{"formula": "monoclinic TlAlS₂", "sg": "C2/c", "case": "point defect Be(Al)", "xc": "r2SCAN+rVV10, against HSE06's band edges", "donor level below the CBM [eV]": 2.11, "dopant acceptor level above the VBM [eV]": 0.42, "deepest defect level measured from the nearest band edge [eV]": 0.42}
{"formula": "Sr3Sb2O6", "sg": "R-3", "case": "Ag on Sr's site", "xc": "r2SCAN, against HSE06's band edges", "donor level below the CBM [eV]": 2.67, "Ag acceptor ionization energy [eV]": 1.37, "deepest defect level measured from the nearest band edge [eV]": 1.37}
{"formula": "rhombohedral indium(II) selenide", "case": "point defect Liᵢ", "xc": "a hydrogen-like model (on r2SCAN+rVV10's band mass)", "remark": "a hydrogen-like estimate", "donor level below the CBM [eV]": 0.02, "deepest defect level measured from the nearest band edge [eV]": 0.02}
{"formula": "Ge", "sg": "P43212", "case": "In on Ge's site", "xc": "r2SCAN, against HSE06's band edges", "donor level below the CBM [eV]": 0.83, "deepest defect level measured from the nearest band edge [eV]": 0.13, "indium acceptor depth relative to the valence band edge [eV]": 0.13}
{"formula": "monoclinic Ga₂Ti₂O₇", "sg": "C2/c", "case": "point defect Hᵢ", "xc": "r2SCAN, against HSE06's band edges", "donor level below the CBM [eV]": 1.27, "deepest defect level measured from the nearest band edge [eV]": 1.27, "formation energy of H_i⁺ at the VBM relative to H₂ gas [eV]": -2.58}
{"formula": "BeSiAs2", "sg": "Pna21", "case": "interstitial H", "xc": "r2SCAN, against HSE06's band edges", "donor level below the CBM [eV]": 0.96, "acceptor CTL w.r.t. VBM [eV]": 0.58, "deepest defect level measured from the nearest band edge [eV]": 0.58, "defect formation energy of interstitial hydrogen in the +1 charge state for E_F at the top of the valence band [eV]": 1.49}
{"formula": "tetragonal CuHgBeAlTe₄", "sg": "I-4", "case": "point defect Hᵢ", "xc": "r2SCAN+rVV10, against HSE06's band edges", "donor level below the CBM [eV]": 1.40, "acceptor CTL w.r.t. VBM [eV]": 0.35, "deepest defect level measured from the nearest band edge [eV]": 0.35, "defect formation energy of interstitial hydrogen in the +1 charge state for E_F at the top of the valence band [eV]": 1.41}
{"formula": "monoclinic BeAl₃₅C₂₆As", "sg": "Cm", "case": "point defect Hᵢ", "xc": "r2SCAN, against HSE06's band edges", "donor level below the CBM [eV]": 0.59, "acceptor CTL w.r.t. VBM [eV]": 0.69, "deepest defect level measured from the nearest band edge [eV]": 0.59, "defect formation energy of interstitial hydrogen in the +1 charge state for E_F at the top of the valence band [eV]": 0.48}
{"formula": "trigonal Al₂WO₆", "sg": "P321", "case": "point defect Fᵢ", "xc": "r2SCAN, against HSE06's band edges", "donor level below the CBM [eV]": 1.64, "acceptor CTL w.r.t. VBM [eV]": 2.39, "deepest defect level measured from the nearest band edge [eV]": 1.64}
{"formula": "cubic Be₃N₂ (triberyllium dinitride)", "sg": "Ia-3", "case": "point defect Cuᵢ", "xc": "a hydrogen-like model (on r2SCAN's band mass)", "remark": "a hydrogen-like estimate", "donor level below the CBM [eV]": 0.05, "deepest defect level measured from the nearest band edge [eV]": 0.05}
{"formula": "orthorhombic Al₃BO₆", "sg": "Pnma", "case": "point defect F(O)", "xc": "r2SCAN, against HSE06's band edges", "donor level below the CBM [eV]": 2.17, "acceptor CTL w.r.t. VBM [eV]": 5.39, "depth of the deepest fluorine defect level [eV]": 2.17}
{"formula": "orthorhombic La₂MgTe₃Se", "sg": "Pnma", "case": "point defect Ca(La)", "xc": "r2SCAN, against HSE06's band edges", "donor level below the CBM [eV]": 2.16, "acceptor CTL w.r.t. VBM [eV]": 0.39, "deepest defect level measured from the nearest band edge [eV]": 0.39, "peak position of the acceptor luminescence band [eV]": 1.67, "classical capture barrier [eV]": 1.31}